Simulation summary

* CaLa3Zn2 (P4/mmm): r2SCAN stiffness coefficient c11 58.9 GPa, stiffness coefficient c12 26.8 GPa, stiffness coefficient c13 20.7 GPa, stiffness coefficient c33 34.1 GPa, stiffness coefficient c44 23.6 GPa, stiffness coefficient c66 27.5 GPa
* 2H-molybdenum ditelluride (P6_3/mmc): GW (G₀W₀@r²SCAN) calculated E_gap 1.07 eV; vs measured: band gap 1.0 eV (2H, bulk, indirect)
* CrPSeS3 (C2/m): r²SCAN+rVV10 volume per atom 20.9 Å³/atom
* YAuSe2 (Ima2): r2SCAN mean Bader atomic volume of yttrium 15.4 Å^3, mean Bader atomic volume of gold 23.3 Å^3, mean Bader atomic volume of selenium 28.4 Å^3
* OsBr6F2 (P21/c): r²SCAN+rVV10 shifted to the HSE06 gap n_∞ 2.50, ε_∞ 6.27, refractive index at 589 nm 2.90, birefringence in the long-wavelength limit 1.403, birefringence at 589 nm 1.777, optical absorption edge at 1 μm⁻¹ (direct transitions only) 1.93 eV
* CaNi2Zn2 (I4/mmm): r2SCAN reflectance at 450 nm 53 %, reflectance at 550 nm 60 %, reflectance at 633 nm 64 %, reflectance at 650 nm 65 %
* SrLaMo2O8 (I-4): r²SCAN+U volume per atom 14.4 Å³/atom
* CuAg8Zn2 (C2/m): r2SCAN N_3d(E_F) of Cu in states/(eV·Cu atom) 0.090, N_4d(E_F) of Ag in states/(eV·Ag atom) 0.040, N_3d(E_F) of Zn in states/(eV·Zn atom) 0.005
* MnH3C7O3 (P-1): r²SCAN+rVV10 mean net atomic charge of Mn from Bader analysis 1.04 e, mean net atomic charge of H from Bader analysis 0.13 e, mean net atomic charge of C from Bader analysis 0.32 e, mean net atomic charge of O from Bader analysis -1.21 e
* MnIn4SnS8 (R3m): r2SCAN bulk modulus B 60 GPa
* Ti3Mn3GeSi2 (P-62m): r2SCAN Mn quadrupolar coupling constant C_Q (absolute value) 12.0 MHz, highest Mn NQR frequency 3.60 MHz, Ge-site V_zz -2.21 ×10²¹ V/m², (V_xx − V_yy)/V_zz at the Ge site 0.00, Ge quadrupolar coupling constant C_Q (absolute value) 10.5 MHz, highest Ge NQR frequency 1.75 MHz
* CrMnFe2N (P4/mmm): r2SCAN mean net atomic charge of Cr from Bader analysis 0.73 e, mean net atomic charge of Mn from Bader analysis 0.22 e, mean net atomic charge of Fe from Bader analysis 0.32 e, mean net atomic charge of N from Bader analysis -1.59 e
* NaIr4S8 (Cm): r2SCAN plasma energy ħω_p 1.40 eV, Fermi-surface rms average of v_F 2.19 ×10⁵ m/s, product of electrical resistivity ρ and carrier mean free path λ 60.3 ×10⁻¹⁶ Ω m², lowest plasma frequency ω_p 0.53 eV, largest intraband plasma frequency 2.14 eV, figure of merit ρλ along the optimal transport axis 27.7 ×10⁻¹⁶ Ω m²
* TiVB2 (Amm2): r2SCAN Fermi-level density of states 0.47 per eV per atom
* PtAg (P-6m2): r2SCAN mean net atomic charge of Pt from Bader analysis -0.23 e, mean net atomic charge of Ag from Bader analysis 0.23 e
* ScMnRhPt (F-43m): r2SCAN mean net atomic charge of Sc from Bader analysis 1.65 e, mean net atomic charge of Mn from Bader analysis 0.82 e, mean net atomic charge of Rh from Bader analysis -0.94 e, mean net atomic charge of Pt from Bader analysis -1.52 e
* Bi3SBr7 (P3m1): r²SCAN+rVV10 Bi-site V_zz -19.5 ×10²¹ V/m², (V_xx − V_yy)/V_zz at the Bi site 0.11, Bi quadrupolar coupling constant C_Q (absolute value) 199 MHz, highest Bi NQR frequency 33.1 MHz, S-site V_zz -2.36 ×10²¹ V/m², (V_xx − V_yy)/V_zz at the S site 0.00
* Tl8Po3 (C2/m): r²SCAN+rVV10 per-atom electron population of the occupied Tl(6s) states 1.7, centroid of the occupied Tl 6s PDOS (E_F = 0) -5.69 eV, per-atom electron population of the occupied Tl(6p) states 1.3, centroid of the occupied Tl 6p PDOS (E_F = 0) -3.69 eV, per-atom electron population of the occupied Po(6p) states 4.1, centroid of the occupied Po 6p PDOS (E_F = 0) -2.11 eV
* Ca3In2Sb4 (Pnnm): r²SCAN+rVV10 m*_DOS (electrons) 0.65 m_e, N_C (300 K) 1.3e+19 cm^-3, energy of the next conduction band above the lowest one 0.02 eV, hole effective mass 0.21 m_e, hole density-of-states effective mass 0.24 m_e, effective valence band density of states (300 K) 3e+18 cm^-3
* Sc2TiNi4Si4 (Immm): r2SCAN Fermi-level density of states 0.57 per eV per atom
* HfNb6Sn6 (P6/mmm): r2SCAN mean ε2 over 800–2500 nm (interband only, no Drude term) 39
* Na2CuSi4O10 (P-1): r²SCAN+U Cu-site V_zz -14.6 ×10²¹ V/m², (V_xx − V_yy)/V_zz at the Cu site 0.11, Cu quadrupolar coupling constant C_Q (absolute value) 77.7 MHz, highest Cu NQR frequency 38.9 MHz
* Na2CdSi2O6 (Pmn2_1): r2SCAN mean net atomic charge of Na from Bader analysis 0.89 e, mean net atomic charge of Cd from Bader analysis 1.38 e, mean net atomic charge of Si from Bader analysis 3.32 e, mean net atomic charge of O from Bader analysis -1.63 e
* LiTlNpS3 (Cmcm): r2SCAN m*_DOS (electrons) 4.2 m_e, N_C (300 K) 2.1e+20 cm^-3, E(next same-spin CB) − E(lowest CB) 0.09 eV, hole effective mass 2.5 m_e, hole density-of-states effective mass 2.6 m_e, effective valence band density of states (300 K) 1e+20 cm^-3
* BaPrAgSe2S (Cmcm): r²SCAN+rVV10 formation energy from the elements -1.86 eV atom⁻¹
* IrIn3 (P42/mnm): r2SCAN density of states at the Fermi level with spin-orbit coupling 0.20 per eV per atom
* SrCoGa2 (Cmcm): r2SCAN net magnetization 0.00 μB/atom
* Ti4Ru5In (P4/mmm): r2SCAN shortest Ti–Ru bond length 2.58 Å, shortest Ru–In bond length 2.81 Å
* Sr3Ga8 (Immm): r2SCAN bare Drude plasma energy 3.78 eV, minimum unscreened ħω_p over polarizations 1.94 eV, energy of the lowest plasmon mode 12.54 eV, solar absorptivity of the opaque material 45 %, VLT (10 nm film) 24 %, energy width ΔE of the hyperbolic window 0.00 eV
* Tl2CuCoO4 (Fddd): r²SCAN+U+rVV10 Weiss constant θ -4.3 K
* Li5CrBr2Cl6 (Cmmm): HSE06 calculated E_gap 3.57 eV
* Ca3Ni4Zn2 (C2/m): r2SCAN shortest Ni–Zn bond length 2.39 Å, shortest Ca–Ni bond length 2.75 Å